First-principles data

Pt3Zn on ZnO(0001) by r2SCAN with HSE06 band edges (remark: this method failed its lab check) → n-SBH 0.72 eV, p-SBH 1.77 eV
F-43m CuCl(110) on I-42d ZnGeP2(110) by r2SCAN+rVV10 (remark: this method missed its lab check) → valence band offset (CuCl relative to ZnGeP2) 0.50 eV, conduction band offset (CuCl relative to ZnGeP2) 0.00 eV
Pnma Sb2S3(100) on P4/nmm WO3(001) by r2SCAN+rVV10 → ideal work of separation 0.18 J m⁻², minimum distance across the interface d_min 2.76 Å, dipole-induced potential shift at the interface -1.17 eV
a-La2Si2O7 gate dielectric on SiGe by r2SCAN with hybrid band edges (remark: a learned potential made the glass; this method failed its lab check) → electron tunneling barrier 2.935 eV, hole tunneling barrier 2.938 eV
crystalline Zr3HfN4 deposited on a-HfO2, with 7 O/nm² at the interface by r2SCAN with HSE06 band edges (remark: a learned potential made the glass; doubtful) → p-SBH 3.329 eV
film of zinc telluride (110) on rhombohedral lanthanum aluminate (11-20) by r2SCAN+rVV10 with HSE06 band edges → valence band offset (ZnTe relative to LaAlO3) 3.06 eV, conduction band offset (ZnTe relative to LaAlO3) -0.15 eV
NbCr2 on zinc oxide (0001) by r2SCAN with HSE06 band edges (remark: this method failed its lab check) → n-SBH -0.78 eV, p-SBH 3.28 eV
tantalum nitride (11-20) [P-6m2]/MgAl2C2(0001) interface by r2SCAN+rVV10 (remark: this method failed a lab check: work of separation) → ideal work of separation 2.94 J m⁻²
ScRh3 on 6H-SiC(0001) by r2SCAN meta-GGA → areal energy density of the interface 0.38 J m⁻²
titanium monoboride on germanium(111) by r2SCAN meta-GGA → areal energy density of the interface 1.27 J m⁻²
O interstitial at the WSi2/Si interface with WSi2(110) ∥ Si(001), areal density 1.12 × 10¹⁴ cm⁻² by HSE06 hybrid DFT (remark: another sort of site lies lower; an idealized interface; the same calculation in r2SCAN failed its lab check) → ΦBn 0.86 eV, SBH for holes 0.29 eV
RhSb on gallium nitride (0001) by r2SCAN meta-GGA → areal energy density of the interface 2.11 J m⁻²